DFT results

Task: estimate the r²SCAN + SOC result for holes in LiBeP (P4/nmm).
Answer: absolute Seebeck coefficient S(T = 900 K) at doping level N = 1e+18 cm⁻³ 696 μV/K, absolute Seebeck coefficient S(T = 900 K) at doping level N = 1e+19 cm⁻³ 498 μV/K, absolute Seebeck coefficient S(T = 900 K) at doping level N = 1e+20 cm⁻³ 302 μV/K and absolute Seebeck coefficient S(T = 900 K) at doping level N = 1e+21 cm⁻³ 124 μV/K

Task: estimate the DFT (r2SCAN) result for CeScSi-type GdTiGe.
Answer: mean on-site force constant Φ$_{ii}$ of Gd 110 N/m, mean on-site force constant Φ$_{ii}$ of Ti 114 N/m and mean on-site force constant Φ$_{ii}$ of Ge 118 N/m